First-principles data

Formula; Symmetry; Functional; Average volume per atom [Å^3/atom]
TiNiAl4; Amm2; r²SCAN+rVV10; 14.3